First-principles data

YTaO4 (P21), -1% (001) biaxial strain
functional: HSE06@PBE
theoretical energy gap: 5.09 eV
measured: unstrained YTaO4 (phase not stated): optical gap = 5.1 eV (absorbance spectrum)